DFT results

O vacancy next to 2 substitutional N on 2 neighboring O sites, near the interface of amorphous HfO2 on amorphous In2O3, 1.0 Å into the amorphous HfO2 from interface 1
functional: r²SCAN
remark: one site in one model; one charge is only metastable; involves a charge at which two N have bonded as N2 or its anion; the defect moves or rebonds away from this site; includes a wider rearrangement of the stack; an unsure charge correction; its depth differs with its charge; the same calculation in HSE06 missed its lab check
(+5/+2) charge transition level above the VBM of amorphous In2O3: 1.80 eV